- slip-type basal fault I2 on (0001) in a random hcp Ru0.917Ti0.083 alloy, neglecting segregation: r2SCAN (remark: rough) normal expansion of the fault 0.07 Å
- H* on N-precovered, Al/Sc-terminated Al3Sc(111) (13.8 N/nm²), slab area 1.16 × 10⁻¹⁴ cm² per cell: RPBE//rev-vdW-DF2 (remark: the same calculation in rev-vdW-DF2 missed its lab check on clean surfaces; the surface itself rearranges; the layer rearranges into a lower form than its reference; the layer is metastable) formation energy with H2(g) as the reference state -0.60 eV, adsorption energy difference from the bare surface (positive if weaker) -0.30 eV